{"formula": "Au2BaInZn", "sg": "I-4m2", "case": "(100) slab, slab thickness = 6.7 Å", "xc": "vdW-DF3-opt2", "remark": "doubtful: it includes the strain energy of another functional's geometry", "surface energy [J/m2]": 0.80}